Relaxed structures from a DFT study of these cases:
- TiI4 adsorbed on a full inhibitor layer of aniline (bound by aniline → C6H6N* + ½ H2; 5.4 per nm²) on bare Cu(111)
- the reaction TiI4 → TiI3* + I* at a full inhibitor layer of aniline (bound by aniline → C6H6N* + ½ H2; 5.4 per nm²) on bare Cu(111)
- the reaction [C6H6N]* + TiI4 → I* + [C6H6N]TiI3 at a full inhibitor layer of aniline (bound by aniline → C6H6N* + ½ H2; 5.4 per nm²) on bare Cu(111)
- TiI4 adsorbed on a full inhibitor layer of aniline (bound by aniline → C6H6N* + ½ H2; 5.4 per nm²), less one molecule per cell, on bare Cu(111)
- the reaction TiI4 → TiI3* + I* at a full inhibitor layer of aniline (bound by aniline → C6H6N* + ½ H2; 5.4 per nm²), less one molecule per cell, on bare Cu(111)
- the reaction [C6H6N]* + TiI4 → I* + [C6H6N]TiI3 at a full inhibitor layer of aniline (bound by aniline → C6H6N* + ½ H2; 5.4 per nm²), less one molecule per cell, on bare Cu(111)

They can include metastable forms and reference structures, such as a clean host or a free molecule. Learned potentials proposed many of the starting structures, and made any amorphous part.

A slab (C48Cu108H48I4N8Ti), relaxed in r2SCAN+rVV10 with the first 54 atoms held:
217
Lattice="13.0813 0 0 -6.5407 11.3288 0 0 0 32.5" pbc="T T F"
Cu 2.907 0 6
Cu 7.267 0 6
Cu 11.628 0 6
Cu 0.727 1.259 6
Cu 5.087 1.259 6
Cu 9.448 1.259 6
Cu -1.454 2.518 6
Cu 2.907 2.518 6
Cu 7.267 2.518 6
Cu 0.727 3.776 6
Cu 5.087 3.776 6
Cu 9.448 3.776 6
Cu -1.454 5.035 6
Cu 2.907 5.035 6
Cu 7.267 5.035 6
Cu -3.634 6.294 6
Cu 0.727 6.294 6
Cu 5.087 6.294 6
Cu -1.454 7.553 6
Cu 2.907 7.553 6
Cu 7.267 7.553 6
Cu -3.634 8.811 6
Cu 0.727 8.811 6
Cu 5.087 8.811 6
Cu -5.814 10.07 6
Cu -1.453 10.07 6
Cu 2.907 10.07 6
Cu 1.454 0 8.056
Cu 5.814 0 8.056
Cu 10.174 0 8.056
Cu -0.727 1.259 8.056
Cu 3.634 1.259 8.056
Cu 7.994 1.259 8.056
Cu 1.454 2.518 8.056
Cu 5.814 2.518 8.056
Cu 10.174 2.518 8.056
Cu -0.727 3.776 8.056
Cu 3.634 3.776 8.056
Cu 7.994 3.776 8.056
Cu -2.907 5.035 8.056
Cu 1.454 5.035 8.056
Cu 5.814 5.035 8.056
Cu -0.727 6.294 8.056
Cu 3.634 6.294 8.056
Cu 7.994 6.294 8.056
Cu -2.907 7.553 8.056
Cu 1.454 7.553 8.056
Cu 5.814 7.553 8.056
Cu -5.087 8.811 8.056
Cu -0.727 8.811 8.056
Cu 3.634 8.811 8.056
Cu -2.907 10.07 8.056
Cu 1.454 10.07 8.056
Cu 5.814 10.07 8.056
Cu 8.682 0.002 10.066
Cu 6.526 1.212 10.092
Cu 2.172 1.283 10.143
Cu 10.898 1.258 10.101
Cu 4.346 2.503 10.09
Cu 8.714 2.521 10.085
Cu 10.893 3.747 10.091
Cu 2.184 3.781 10.115
Cu 6.49 3.75 10.098
Cu 0.015 5.044 10.081
Cu 4.327 5.007 10.138
Cu 8.742 4.995 10.133
Cu -2.227 6.277 10.098
Cu 2.192 6.318 10.126
Cu 6.56 6.273 10.092
Cu 0.024 7.544 10.131
Cu 4.37 7.541 10.082
Cu -2.192 8.792 10.072
Cu 2.175 8.799 10.077
Cu -0.04 10.044 10.128
Cu 4.387 10.041 10.068
Cu -4.354 10.057 10.115
Cu -6.518 11.32 10.1
Cu -2.229 11.307 10.128
Cu -0.022 2.476 10.162
Cu 8.72 7.543 10.154
Cu 6.541 8.747 10.17
Cu -1.434 5.036 12.028
Cu -1.44 7.501 12.043
Cu 2.917 10.158 11.981
Cu 11.629 0.01 12.068
Cu 5.083 1.219 12.071
Cu 9.415 1.225 12.086
Cu 7.254 2.446 12.067
Cu 0.717 3.763 12.079
Cu 7.255 4.928 12.062
Cu 5.123 6.251 12.061
Cu 3.027 7.663 12.136
Cu 7.262 10.017 12.083
Cu 2.825 0.081 12.204
Cu -1.453 2.536 12.24
Cu 2.957 2.611 12.179
Cu 5.113 3.743 12.248
Cu 9.428 3.662 12.234
Cu 2.85 5.166 12.19
Cu 9.436 6.212 12.246
Cu 0.705 6.3 12.242
Cu -3.618 8.788 12.167
Cu 0.796 8.798 12.169
Cu 5.153 8.821 12.235
Cu -1.551 10.035 12.154
Cu 0.674 11.309 12.227
Cu 0.691 1.242 12.286
Cu 7.277 7.434 12.301
N 0.552 10.059 13.748
N 3.956 3.322 13.83
N 1.89 6.001 13.825
N 3.893 8.608 13.772
N -2.633 9.378 13.813
N 1.821 0.755 13.885
N 10.757 3.313 13.854
H 7.3 4.221 13.941
N 8.375 6.737 13.895
H -0.344 9.611 13.949
H -1.532 6.871 13.967
H 3.407 9.484 13.981
H 3.501 4.195 14.098
H -2.352 4.316 14.054
H 2.326 6.891 14.062
H 7.141 9.659 14.078
H 5.171 0.9 14.198
H 2.276 1.614 14.188
H 0.727 3.588 14.224
H -3.07 10.235 14.151
H 5.114 6.244 14.318
H -4.301 7.6 14.255
H 11.599 0.784 14.353
H 8.346 0.974 14.545
C 7.607 4.624 14.915
C -1.692 7.379 14.927
C 4.326 2.709 15.04
C 8.15 5.909 15.01
C 4.29 8.114 15.027
C -2.258 8.658 14.965
C -5.628 10.107 15.03
C 1.086 10.333 15.027
C 1.518 0.038 15.053
C 4.936 1.454 15.113
C 10.896 2.684 15.102
C 0.971 4.144 15.136
C 1.555 5.409 15.051
C 11.371 1.375 15.242
C 4.894 6.867 15.191
C 8.214 0.232 15.331
H 0.432 8.453 15.825
H 7.004 2.829 15.904
C 7.422 3.819 16.027
H -0.919 5.714 16.023
C -1.347 6.706 16.089
H 6.775 8.412 16.132
C 0.877 9.411 16.06
H 3.601 9.87 16.054
C 4.055 3.374 16.246
H 3.576 4.343 16.216
H 10.249 4.423 16.181
C 1.831 6.089 16.249
H 2.28 7.074 16.208
C 4.046 8.889 16.169
C -2.471 9.227 16.227
C 7.228 9.392 16.193
C 1.868 0.561 16.309
C 5.262 0.897 16.341
C 10.634 3.414 16.27
C 8.492 6.357 16.296
H -2.927 10.205 16.289
H 2.353 1.527 16.362
H 0.249 2.594 16.404
C 0.692 3.576 16.366
H -4.158 7.342 16.414
H -0.809 11.254 16.377
C 11.615 0.843 16.499
C 5.213 6.406 16.458
C 8.513 0.552 16.648
H 5.68 5.439 16.564
H 5.471 11.17 16.58
H 8.909 1.532 16.87
C 7.758 4.285 17.295
C -1.547 7.295 17.332
C 8.293 5.562 17.416
C 4.36 8.42 17.434
C -2.113 8.562 17.389
C 1.197 9.728 17.369
C -5.51 9.927 17.431
C 4.996 1.569 17.528
C 4.39 2.818 17.469
C 10.875 2.878 17.525
C 0.975 4.254 17.548
C 1.541 5.52 17.479
C -4.929 11.188 17.478
C 4.942 7.168 17.59
C 11.383 1.59 17.65
C 1.733 10.976 17.675
H 1.014 8.997 18.149
H 7.609 3.654 18.164
H -1.269 6.765 18.236
H -2.291 9.044 18.345
H 4.152 9.047 18.295
H 7.382 9.362 18.336
H 1.893 0.301 18.428
H 4.168 3.371 18.376
H 10.672 3.482 18.403
H 8.577 5.949 18.39
H 1.766 6.075 18.384
H 5.261 1.117 18.478
H 0.745 3.795 18.502
H 11.594 1.166 18.625
H 5.2 6.79 18.572
H 1.965 11.243 18.7
I -4.264 7.924 20.907
I -1.11 5.187 20.995
I -0.333 9.296 21.051
Ti -1.929 7.459 21.843
I -2.017 7.438 24.388

A slab (C42Cu108H42I4N7Ti), relaxed in r2SCAN+rVV10 with the first 54 atoms held:
204
Lattice="13.0813 0 0 -6.5407 11.3288 0 0 0 30" pbc="T T F"
Cu 2.907 0 6
Cu 7.267 0 6
Cu 11.628 0 6
Cu 0.727 1.259 6
Cu 5.087 1.259 6
Cu 9.448 1.259 6
Cu -1.454 2.518 6
Cu 2.907 2.518 6
Cu 7.267 2.518 6
Cu 0.727 3.776 6
Cu 5.087 3.776 6
Cu 9.448 3.776 6
Cu -1.454 5.035 6
Cu 2.907 5.035 6
Cu 7.267 5.035 6
Cu -3.634 6.294 6
Cu 0.727 6.294 6
Cu 5.087 6.294 6
Cu -1.454 7.553 6
Cu 2.907 7.553 6
Cu 7.267 7.553 6
Cu -3.634 8.811 6
Cu 0.727 8.811 6
Cu 5.087 8.811 6
Cu -5.814 10.07 6
Cu -1.453 10.07 6
Cu 2.907 10.07 6
Cu 1.454 0 8.056
Cu 5.814 0 8.056
Cu 10.174 0 8.056
Cu -0.727 1.259 8.056
Cu 3.634 1.259 8.056
Cu 7.994 1.259 8.056
Cu 1.454 2.518 8.056
Cu 5.814 2.518 8.056
Cu 10.174 2.518 8.056
Cu -0.727 3.776 8.056
Cu 3.634 3.776 8.056
Cu 7.994 3.776 8.056
Cu -2.907 5.035 8.056
Cu 1.454 5.035 8.056
Cu 5.814 5.035 8.056
Cu -0.727 6.294 8.056
Cu 3.634 6.294 8.056
Cu 7.994 6.294 8.056
Cu -2.907 7.553 8.056
Cu 1.454 7.553 8.056
Cu 5.814 7.553 8.056
Cu -5.087 8.811 8.056
Cu -0.727 8.811 8.056
Cu 3.634 8.811 8.056
Cu -2.907 10.07 8.056
Cu 1.454 10.07 8.056
Cu 5.814 10.07 8.056
Cu 6.537 1.202 10.101
Cu 10.894 1.225 10.069
Cu 2.173 1.276 10.118
Cu -0.004 2.481 10.102
Cu 4.352 2.494 10.086
Cu 8.713 2.514 10.064
Cu 2.172 3.774 10.104
Cu 6.491 3.751 10.096
Cu 10.903 3.76 10.072
Cu 4.317 5.001 10.13
Cu 8.732 5.037 10.091
Cu 0.008 5.056 10.088
Cu -2.21 6.291 10.109
Cu 2.186 6.312 10.134
Cu 6.551 6.283 10.088
Cu 4.355 7.536 10.094
Cu -2.183 8.797 10.085
Cu 2.173 8.793 10.112
Cu 4.386 10.024 10.092
Cu -4.363 10.056 10.118
Cu -6.523 11.313 10.103
Cu -2.224 11.304 10.13
Cu 2.15 11.317 10.073
Cu -4.358 7.563 10.159
Cu 0.028 7.554 10.163
Cu 6.527 8.743 10.179
Cu -0.026 10.045 10.154
Cu 7.256 4.945 12.04
Cu 2.943 10.133 12.014
Cu 5.104 1.211 12.077
Cu 9.451 1.269 12.08
Cu 7.281 2.468 12.057
Cu 11.595 2.486 12.099
Cu 2.948 2.579 12.146
Cu 0.672 3.739 12.06
Cu 9.466 3.738 12.097
Cu -1.475 5.004 12.071
Cu 5.108 6.229 12.051
Cu -1.426 7.514 12.087
Cu 7.229 9.998 12.099
Cu 5.083 11.317 12.09
Cu 2.796 0.091 12.17
Cu 0.664 1.269 12.241
Cu 5.107 3.738 12.235
Cu 2.797 5.099 12.178
Cu -3.597 6.273 12.231
Cu 2.99 7.6 12.182
Cu -3.591 8.83 12.184
Cu -1.495 10.049 12.172
Cu 0.697 6.316 12.253
Cu 7.301 7.419 12.29
Cu 0.794 8.829 12.261
Cu 5.132 8.763 12.296
Cu 0.73 11.326 12.258
N 1.8 0.775 13.832
N 3.952 3.283 13.794
H 8.2 4.102 13.764
N -2.614 9.636 13.798
H -0.481 4.117 13.945
N 1.656 5.784 13.899
N 8.497 6.789 13.898
N 3.986 8.2 13.859
N 0.755 10.15 13.87
H 5.359 5.828 14.028
H -5.376 9.497 13.996
H -3.066 10.523 14.027
H 9.557 0.295 14.086
H 3.366 4.066 14.09
H 2.209 1.635 14.191
H 6.172 1.769 14.204
H 2.278 6.514 14.24
H 3.531 9.049 14.193
H -0.173 9.882 14.195
H -1.478 7.21 14.264
H -4.291 7.685 14.283
C 8.392 4.496 14.773
C 1.183 0.121 14.911
C -0.043 4.331 14.926
C -5.675 10.09 14.867
C 4.36 2.644 14.983
C 1.053 5.198 15.02
C 8.507 5.877 14.965
C 5.051 6.272 14.982
C 4.358 7.485 15.013
C -2.28 9.067 15.037
C 1.52 10.38 15.025
C 2.664 11.189 15.025
C 5.533 1.892 15.081
C -1.692 7.804 15.159
H 8.43 2.528 15.601
C 8.503 3.587 15.811
H -1.511 3.144 15.928
H 6.636 8.378 15.891
C -0.639 3.778 16.05
C 6.838 9.44 15.951
C 0.903 0.815 16.096
C 3.605 2.834 16.147
H 2.706 3.434 16.094
H 5.959 4.68 16.089
C 5.409 5.612 16.149
H -3.003 10.772 16.146
C 9.868 0.181 16.203
H 10.756 0.803 16.159
H 1.131 1.869 16.154
C -2.558 9.784 16.215
C 5.948 1.389 16.306
C 1.531 5.486 16.311
C 8.693 6.318 16.285
C 4.04 8.011 16.273
H 3.528 8.959 16.326
H 0.233 9.207 16.29
C 1.096 9.859 16.261
H 6.884 0.855 16.369
H 2.376 6.156 16.423
C -1.42 7.266 16.406
H -1.009 6.271 16.473
H 8.778 7.381 16.485
C 8.714 4.04 17.108
C 6.559 10.143 17.117
C 0.33 0.169 17.179
C -0.142 4.058 17.319
C 8.8 5.411 17.328
C 4.016 2.32 17.366
C 0.95 4.916 17.434
C 5.088 6.151 17.391
C 4.402 7.359 17.441
C 1.74 10.207 17.438
C 2.854 11.045 17.424
C 5.198 1.596 17.457
C -2.273 9.245 17.46
C -1.702 7.981 17.565
H 8.807 3.336 17.927
H 6.108 9.639 17.961
H 0.119 0.735 18.081
H 3.408 2.503 18.246
H -0.608 3.631 18.199
H 5.381 5.635 18.298
H 8.976 5.787 18.329
H -2.504 9.822 18.349
H 3.363 11.308 18.344
H 5.539 1.203 18.408
H 1.353 5.157 18.412
H 4.148 7.808 18.396
H 1.367 9.809 18.376
H -1.491 7.548 18.536
I 7.808 7.885 20.189
I 2.674 0.448 20.601
I 5.125 10.972 20.973
Ti -5.595 10.088 21.43
I -5.3 9.722 23.934

A slab (C42Cu108H42I4N7Ti), relaxed in r2SCAN+rVV10 with the first 54 atoms held:
204
Lattice="13.0813 0 0 -6.5407 11.3288 0 0 0 30" pbc="T T F"
Cu 2.907 0 6
Cu 7.267 0 6
Cu 11.628 0 6
Cu 0.727 1.259 6
Cu 5.087 1.259 6
Cu 9.448 1.259 6
Cu -1.454 2.518 6
Cu 2.907 2.518 6
Cu 7.267 2.518 6
Cu 0.727 3.776 6
Cu 5.087 3.776 6
Cu 9.448 3.776 6
Cu -1.454 5.035 6
Cu 2.907 5.035 6
Cu 7.267 5.035 6
Cu -3.634 6.294 6
Cu 0.727 6.294 6
Cu 5.087 6.294 6
Cu -1.454 7.553 6
Cu 2.907 7.553 6
Cu 7.267 7.553 6
Cu -3.634 8.811 6
Cu 0.727 8.811 6
Cu 5.087 8.811 6
Cu -5.814 10.07 6
Cu -1.453 10.07 6
Cu 2.907 10.07 6
Cu 1.454 0 8.056
Cu 5.814 0 8.056
Cu 10.174 0 8.056
Cu -0.727 1.259 8.056
Cu 3.634 1.259 8.056
Cu 7.994 1.259 8.056
Cu 1.454 2.518 8.056
Cu 5.814 2.518 8.056
Cu 10.174 2.518 8.056
Cu -0.727 3.776 8.056
Cu 3.634 3.776 8.056
Cu 7.994 3.776 8.056
Cu -2.907 5.035 8.056
Cu 1.454 5.035 8.056
Cu 5.814 5.035 8.056
Cu -0.727 6.294 8.056
Cu 3.634 6.294 8.056
Cu 7.994 6.294 8.056
Cu -2.907 7.553 8.056
Cu 1.454 7.553 8.056
Cu 5.814 7.553 8.056
Cu -5.087 8.811 8.056
Cu -0.727 8.811 8.056
Cu 3.634 8.811 8.056
Cu -2.907 10.07 8.056
Cu 1.454 10.07 8.056
Cu 5.814 10.07 8.056
Cu 8.677 0.001 10.059
Cu 6.531 1.217 10.093
Cu 10.895 1.24 10.076
Cu 2.185 1.284 10.14
Cu 0.001 2.479 10.121
Cu 4.352 2.509 10.093
Cu 8.714 2.518 10.068
Cu 10.903 3.748 10.079
Cu 2.181 3.786 10.112
Cu 6.489 3.759 10.107
Cu -0.01 5.048 10.114
Cu 4.32 5.008 10.141
Cu 8.727 5.017 10.112
Cu -2.222 6.255 10.138
Cu 2.183 6.319 10.126
Cu 6.552 6.276 10.081
Cu 0.018 7.546 10.147
Cu 4.363 7.539 10.077
Cu -2.187 8.786 10.08
Cu 2.164 8.799 10.082
Cu 6.537 8.764 10.137
Cu -0.041 10.044 10.134
Cu 4.382 10.036 10.062
Cu -4.341 10.054 10.114
Cu -6.512 11.325 10.099
Cu -2.219 11.303 10.129
Cu -4.345 7.541 10.154
Cu 2.914 10.162 11.97
Cu 5.089 1.222 12.065
Cu 9.429 1.242 12.071
Cu 11.641 2.433 12.12
Cu 7.259 2.471 12.07
Cu 0.715 3.739 12.068
Cu 9.415 3.704 12.12
Cu -1.47 4.98 12.142
Cu 7.244 4.959 12.086
Cu 5.123 6.254 12.059
Cu -1.452 7.48 12.066
Cu 3.022 7.671 12.132
Cu 7.273 10.006 12.068
Cu 5.101 11.305 12.065
Cu 2.844 0.073 12.189
Cu 2.979 2.628 12.18
Cu 2.836 5.168 12.189
Cu 7.276 7.467 12.197
Cu -3.618 8.77 12.197
Cu 0.778 8.809 12.197
Cu 5.162 8.807 12.216
Cu -1.543 10.018 12.166
Cu 0.675 11.314 12.217
Cu 0.715 1.231 12.274
Cu 5.128 3.757 12.271
Cu 9.394 6.203 12.281
Cu 0.685 6.293 12.251
N 1.878 5.998 13.836
N 3.924 8.603 13.769
N -2.618 9.4 13.845
N 0.605 10.109 13.794
N 1.871 0.764 13.863
N 3.99 3.367 13.866
H 2.31 6.898 14.04
H 3.474 9.498 13.969
H 3.501 4.223 14.124
N 8.545 6.579 14.079
H -1.545 6.902 14.119
H -0.289 9.693 14.057
H 7.152 9.686 14.106
H -3.063 10.269 14.139
H 5.418 1.072 14.223
H 2.352 1.613 14.153
H 8.703 0.911 14.289
I 10.853 3.517 14.337
H 0.816 3.572 14.346
H 5.057 6.198 14.329
H -4.226 7.519 14.32
H 7.676 4.022 14.369
C 1.508 0.097 15.042
C 4.31 8.109 15.021
C -2.235 8.744 15.03
C -5.662 10.178 15.048
C 1.233 10.436 15.008
C 5.095 1.572 15.141
C 4.383 2.774 15.074
C 1.553 5.456 15.085
C -1.685 7.456 15.052
C 8.542 0.267 15.153
C 1.009 4.179 15.231
C 8.294 5.924 15.228
C 4.859 6.837 15.194
C 7.813 4.58 15.294
H 3.754 9.915 16.032
H 0.401 8.752 16.055
H -0.971 5.82 16.227
C 1.806 6.201 16.249
C -1.363 6.829 16.247
H 2.216 7.199 16.161
H 6.675 8.549 16.198
C 4.108 8.902 16.159
C 7.133 9.526 16.235
C 0.985 9.66 16.152
C 1.825 0.665 16.285
H 2.343 1.614 16.311
C 4.031 3.386 16.29
H 3.484 4.318 16.27
C -2.436 9.379 16.267
H -2.878 10.366 16.285
H 5.953 0.07 16.392
C 9.006 0.659 16.4
C 5.409 1.001 16.365
H 9.581 1.572 16.479
H 7.079 2.988 16.494
C 0.723 3.671 16.489
C 7.476 3.997 16.484
C 5.126 6.366 16.468
C 8.471 6.603 16.47
H -4.224 7.613 16.453
H 0.283 2.686 16.568
H 5.52 5.37 16.572
C 4.366 8.418 17.429
C 1.432 10.069 17.398
C 1.505 0.028 17.474
C 4.352 2.814 17.511
C 1.562 5.673 17.504
C -1.548 7.481 17.462
C -2.087 8.763 17.459
C -5.65 10.111 17.461
C 2.171 11.241 17.536
C 5.034 1.604 17.56
C 1.017 4.401 17.636
C 8.043 6.07 17.65
C 4.869 7.135 17.597
C 7.575 4.721 17.716
H 4.187 9.061 18.284
H 1.201 9.459 18.265
H 1.764 0.506 18.413
H 4.047 3.317 18.424
H 1.794 6.267 18.38
H -1.291 6.984 18.391
H -2.256 9.291 18.392
H 7.188 9.596 18.384
H 9.061 0.238 18.508
H 5.282 1.137 18.505
H 6.814 4.47 18.477
H 8.042 6.698 18.532
I 11.001 2.978 18.595
H 0.826 3.983 18.616
H 5.068 6.739 18.586
Ti 8.842 4.065 19.367
I 7.431 2.323 20.624
I 9.433 5.911 21.08

A slab (C42Cu108H42I4N7Ti), relaxed in r2SCAN+rVV10 with the first 54 atoms held:
204
Lattice="13.0813 0 0 -6.5407 11.3288 0 0 0 30" pbc="T T F"
Cu 2.907 0 6
Cu 7.267 0 6
Cu 11.628 0 6
Cu 0.727 1.259 6
Cu 5.087 1.259 6
Cu 9.448 1.259 6
Cu -1.454 2.518 6
Cu 2.907 2.518 6
Cu 7.267 2.518 6
Cu 0.727 3.776 6
Cu 5.087 3.776 6
Cu 9.448 3.776 6
Cu -1.454 5.035 6
Cu 2.907 5.035 6
Cu 7.267 5.035 6
Cu -3.634 6.294 6
Cu 0.727 6.294 6
Cu 5.087 6.294 6
Cu -1.454 7.553 6
Cu 2.907 7.553 6
Cu 7.267 7.553 6
Cu -3.634 8.811 6
Cu 0.727 8.811 6
Cu 5.087 8.811 6
Cu -5.814 10.07 6
Cu -1.453 10.07 6
Cu 2.907 10.07 6
Cu 1.454 0 8.056
Cu 5.814 0 8.056
Cu 10.174 0 8.056
Cu -0.727 1.259 8.056
Cu 3.634 1.259 8.056
Cu 7.994 1.259 8.056
Cu 1.454 2.518 8.056
Cu 5.814 2.518 8.056
Cu 10.174 2.518 8.056
Cu -0.727 3.776 8.056
Cu 3.634 3.776 8.056
Cu 7.994 3.776 8.056
Cu -2.907 5.035 8.056
Cu 1.454 5.035 8.056
Cu 5.814 5.035 8.056
Cu -0.727 6.294 8.056
Cu 3.634 6.294 8.056
Cu 7.994 6.294 8.056
Cu -2.907 7.553 8.056
Cu 1.454 7.553 8.056
Cu 5.814 7.553 8.056
Cu -5.087 8.811 8.056
Cu -0.727 8.811 8.056
Cu 3.634 8.811 8.056
Cu -2.907 10.07 8.056
Cu 1.454 10.07 8.056
Cu 5.814 10.07 8.056
Cu 6.536 1.21 10.093
Cu 10.897 1.243 10.081
Cu 2.178 1.279 10.131
Cu -0.005 2.478 10.126
Cu 4.347 2.5 10.082
Cu 8.715 2.518 10.067
Cu 2.177 3.784 10.107
Cu 6.486 3.75 10.092
Cu 10.904 3.753 10.079
Cu 4.319 5.006 10.131
Cu 8.725 5.024 10.103
Cu -0.008 5.054 10.116
Cu -2.218 6.267 10.123
Cu 2.185 6.316 10.132
Cu 6.549 6.283 10.088
Cu 4.36 7.54 10.084
Cu -2.185 8.789 10.075
Cu 2.174 8.797 10.094
Cu -0.033 10.044 10.142
Cu 4.384 10.033 10.072
Cu -4.35 10.052 10.111
Cu -6.519 11.319 10.096
Cu -2.222 11.298 10.125
Cu 2.145 11.327 10.062
Cu 0.03 7.55 10.15
Cu -4.358 7.551 10.16
Cu 6.534 8.748 10.164
Cu 2.927 10.158 11.99
Cu 5.092 1.214 12.053
Cu 9.435 1.253 12.069
Cu 7.258 2.467 12.067
Cu 11.627 2.451 12.136
Cu 0.705 3.742 12.066
Cu 9.397 3.731 12.109
Cu 7.236 4.941 12.054
Cu -1.469 5.007 12.129
Cu 5.105 6.243 12.055
Cu -1.431 7.496 12.056
Cu 7.263 10.006 12.07
Cu 5.094 11.307 12.074
Cu 2.834 0.07 12.179
Cu 2.957 2.601 12.158
Cu 5.105 3.743 12.229
Cu 2.831 5.146 12.187
Cu 9.409 6.252 12.243
Cu 3.021 7.654 12.158
Cu -3.595 8.797 12.179
Cu 0.8 8.821 12.213
Cu 5.15 8.799 12.247
Cu -1.51 10.025 12.165
Cu 0.701 11.326 12.229
Cu 0.696 1.229 12.266
Cu 0.707 6.3 12.275
Cu 7.264 7.434 12.29
N 1.841 0.739 13.85
N 3.957 3.331 13.817
N 3.963 8.484 13.83
N -2.58 9.464 13.825
N 0.723 10.173 13.835
N 1.895 5.935 13.871
N 8.232 6.885 13.98
H 3.504 9.373 14.031
H 5.398 1.033 14.14
H 2.292 1.6 14.15
H 3.466 4.182 14.091
H 2.366 6.812 14.091
H -1.412 7.001 14.051
H 7.287 9.58 14.073
H -0.16 9.743 14.111
H -3.033 10.324 14.131
H 6.772 4.578 14.162
H 8.945 0.909 14.293
H 0.723 3.55 14.323
I 10.78 3.657 14.307
H -4.352 7.714 14.304
H 5.033 6.056 14.444
C 1.491 0.052 15.023
C 4.342 2.712 15.015
C 7.446 4.784 14.997
C 8.158 6.013 15.03
C -1.568 7.54 14.992
C -2.179 8.8 14.995
C -5.586 10.09 15.02
C 1.38 10.492 15.035
C 5.063 1.516 15.063
C 1.537 5.382 15.107
C 4.369 8.003 15.087
C 8.75 0.284 15.164
C 0.92 4.135 15.222
C 4.889 6.723 15.295
H 7.014 2.914 15.927
C 7.557 3.849 15.999
H -0.786 5.916 16.131
H 0.495 8.852 16.109
H 3.879 9.853 16.051
C 3.976 3.299 16.236
H 3.421 4.226 16.232
C 8.866 6.297 16.217
C -1.203 6.912 16.172
H 2.289 7.059 16.238
H 6.862 8.401 16.162
C 4.21 8.836 16.206
C -2.42 9.393 16.246
C 7.244 9.413 16.202
C 1.113 9.739 16.192
H 5.968 0.024 16.292
C 1.74 0.645 16.269
C 5.399 0.939 16.279
H 2.186 1.63 16.301
C 1.813 6.087 16.295
H -2.925 10.349 16.287
C 9.251 0.661 16.405
H -3.769 7.272 16.352
H 9.898 1.529 16.466
H 0.03 2.681 16.513
C 0.541 3.635 16.462
C 5.185 6.289 16.584
H 5.564 5.288 16.73
C 8.436 4.059 17.081
C 9.095 5.306 17.151
C 4.297 2.709 17.445
C -1.407 7.532 17.401
C -2.029 8.776 17.425
C -5.613 10.026 17.43
C 1.578 10.146 17.431
C 5.015 1.521 17.481
C 1.483 5.56 17.532
C 4.484 8.39 17.485
C -5.097 11.315 17.453
H 8.779 3.187 17.646
C 0.826 4.336 17.629
C 2.376 11.281 17.553
C 4.968 7.103 17.688
H -3.167 5.49 17.862
H -1.106 7.04 18.319
H 4.337 9.064 18.321
H 7.248 9.496 18.347
H 1.323 9.559 18.307
H 1.645 0.483 18.396
H 5.282 1.055 18.422
H 3.972 3.19 18.36
H 1.725 6.126 18.425
H -2.232 9.272 18.368
H 9.287 0.269 18.521
H 0.542 3.933 18.593
H 5.181 6.738 18.686
Ti 8.331 4.847 19.269
I 8.448 7.273 20.137
I 10.35 3.575 20.281
I 6.204 3.858 20.294
